We ran PET-MAD-S 1.6 (machine-learned potential) on W$_{3}$GeSi$_{5}$ [I4mm, #107] and found that its C$_{44}$ is 176.5 GPa, its Poisson's ratio from the Hill-averaged bulk and shear moduli is 0.164, its isotropic aggregate V$_{P}$ is 6.396 km/s, its transverse elastic wave velocity in the polycrystal is 4.056 km/s and its θ$_{D}$^el is 556.2 K.
When Ni8Cu [I4/mmm] is calculated with SevenNet-l3i5 (machine-learned potential), the C$_{44}$ is 118.7 GPa, the Poisson's ratio from the Hill-averaged bulk and shear moduli is 0.324, the isotropic aggregate V$_{P}$ is 5.851 km/s, the transverse elastic wave velocity in the polycrystal is 2.985 km/s and the θ$_{D}$^el is 449.2 K.
We ran MEAM (force field) on Fe$_{3}$Co$_{2}$Ni [P3m1, #156] (remark: not the ground state) and found that its C$_{44}$ is 58.41 GPa, its Poisson's ratio from the Hill-averaged bulk and shear moduli is 0.346, its isotropic aggregate V$_{P}$ is 5.870 km/s, its transverse elastic wave velocity in the polycrystal is 2.848 km/s and its θ$_{D}$^el is 423.2 K.
We ran PET-OMat-S (machine-learned potential) on Ca$_{4}$S$_{3}$ [R$\bar{3}$m, #166] and found that its C$_{44}$ is 24.99 GPa, its Poisson's ratio from the Hill-averaged bulk and shear moduli is 0.226, its isotropic aggregate V$_{P}$ is 5.794 km/s, its transverse elastic wave velocity in the polycrystal is 3.447 km/s and its θ$_{D}$^el is 382.4 K.
When ordered Ba0.5Sr0.5SeO4 [R-3, #148] is calculated with SevenNet-0 (machine-learned potential), the C$_{44}$ is 24.64 GPa and the Poisson's ratio from the Hill-averaged bulk and shear moduli is 0.322.
When ScHfRhZn [P4mm, #99] is calculated with PET-OMat-S (machine-learned potential), the C$_{44}$ is 47.85 GPa and the Poisson's ratio from the Hill-averaged bulk and shear moduli is 0.354.
We ran PET-OMat-S (machine-learned potential) on Mn$_{5}$Te$_{6}$ [R$\bar{3}$, #148] and found that its C$_{44}$ is 28.02 GPa, its highest Gamma-point phonon wavenumber of the calculated cell is 189.8 cm^-1, its Poisson's ratio from the Hill-averaged bulk and shear moduli is 0.251, its isotropic aggregate V$_{P}$ is 3.245 km/s, its transverse elastic wave velocity in the polycrystal is 1.871 km/s and its θ$_{D}$^el is 214.8 K.
We ran PBEsol on KMnSbI$_{6}$ [P312, #149] and found that its C$_{44}$ is 4.75 GPa, its maximum atom-resolved spin moment is 4.456 Bohr magnetons, its Poisson's ratio from the Hill-averaged bulk and shear moduli is 0.320, its isotropic aggregate V$_{P}$ is 1.995 km/s, its transverse elastic wave velocity in the polycrystal is 1.026 km/s and its θ$_{D}$^el is 98.74 K.